Computed values

Ba2YS3, (10-10) film, about 14 Å thick (on the ordered crystal's own axes) by PBEsol → lattice parameter a 4.170 Å, unit-cell parameter b 10.71 Å, avg. NN distance r_NN 2.873 Å, vertical distance between the top and bottom atoms 13.28 Å
Au2AgSn (P4/mmm, No. 123), Pd_Ag defect, 1 out of 8 by r²SCAN → lattice parameter a 3.648 Å, lattice constant c 5.763 Å, mean distance between the dopant and its 10 nearest neighbours 2.898 Å, change in average atomic volume -0.615 %
magnesium orthosilicate (Cmc2_1, No. 36), Ta_Mg defect (4-fold site), 1 out of 12 by HSE06 → lattice parameter a 2.832 Å, unit-cell parameter b 9.421 Å, lattice constant c 9.329 Å, mean distance between the dopant and its 4 nearest neighbours 2.190 Å, change in average atomic volume 2.817 %
V2Mn3Al (P4/mmm, No. 123), Ti_Mn defect (next to 6 Mn and 8 V), 1 out of 12 by PBEsol → lattice parameter a 2.883 Å, lattice constant c 8.602 Å, mean distance between the dopant and its 14 nearest neighbours 2.677 Å, change in average atomic volume 1.593 %
tetragonal Nb4N3 by r²SCAN → lattice parameter a 4.395 Å, lattice constant c 8.619 Å [lab value: a = 4.382, c = 8.632 Å (tetragonal ordered)]
BiSbSe3, sheet by r²SCAN → lattice parameter a 4.095 Å, unit-cell parameter b 7.097 Å, avg. NN distance r_NN 2.861 Å, vertical distance between the top and bottom atoms 6.931 Å, mean separation ⟨d⟩ between selenium and its 3 closest neighbors 2.888 Å
Mo3VS6Se2 (Pm, No. 6) by r²SCAN+D3(BJ) → lattice parameter a 5.551 Å, unit-cell parameter b 3.203 Å, lattice constant c 12.34 Å
Pt3Pd7 (P-1, No. 2), Au_Pd defect (site 1 of 4), 1 out of 21 by r²SCAN → lattice parameter a 3.930 Å, unit-cell parameter b 5.534 Å, lattice constant c 7.335 Å, mean distance between the dopant and its 12 nearest neighbours 2.791 Å, change in average atomic volume 0.572 %
Ga6AlN7 (R3m, No. 160), Si_N defect (site 1 of 7), Si doping level: 14.3% by r²SCAN → lattice parameter a 3.202 Å, lattice constant c 57.93 Å, mean distance between the dopant and its 4 nearest neighbours 2.361 Å, change in average atomic volume 8.992 %
CsVS2O8 (P-3) by r²SCAN → lattice parameter a 4.898 Å, lattice constant c 8.831 Å
Ba2Pd3Ga4Sn (C222), K substituting for Ba, 1 in 6 by PBEsol → lattice parameter a 6.213 Å, unit-cell parameter b 6.358 Å, lattice constant c 10.85 Å, mean distance between the dopant and its 17 nearest neighbours 3.494 Å, change in average atomic volume -0.607 %
Ta2WMoO11 (R3m, No. 160) by r²SCAN+rVV10 → lattice parameter a 5.642 Å, lattice constant c 24.95 Å
Cu2CdSiS4 (Pmn21), As substituting for Cu, 1 in 8 by r²SCAN → lattice parameter a 7.555 Å, unit-cell parameter b 6.529 Å, lattice constant c 6.382 Å, change in average atomic volume 2.944 %
Ba2MgMoO6 (Fm-3m), Au substituting for Mg, 1 in 4 by r²SCAN → lattice parameter a 8.172 Å, change in average atomic volume 2.893 %
layered lithium niobite, Pt_Nb defect, 1 out of 8 by r²SCAN → lattice parameter a 2.925 Å, lattice constant c 10.47 Å, mean distance between the dopant and its 6 nearest neighbours 2.381 Å, change in average atomic volume 1.869 %
MgCd3Zn2Se6 (Cm, No. 8) by HSE06 → lattice parameter a 15.63 Å, unit-cell parameter b 4.208 Å, lattice constant c 10.05 Å, mass density 5.036 g/cm^3, avg. NN distance r_NN 2.535 Å, β (conventional cell) 105.6 deg